## moganite-type aluminium orthophosphate, hydrogen in an interstitial position (H_{i})
derived from the study of a defect (r2SCAN, against HSE06's band edges), and from the study of self-trapping (r2SCAN, with the carrier's self-interaction removed) results
energy to replace an electron hole with H⁺: -1.25 eV